| Formula | Symmetry | Method | Remark | Enthalpy of mixing ΔH_mix from the Pmc21 end members Cs2PbSnI6 and Cs2PbGeI6 [meV atom⁻¹] |
|---|---|---|---|---|
| Cs4Pb2SnGeI12 | Pm | MS2 | doubtful: it includes the strain energy of another functional's geometry | 0.540 |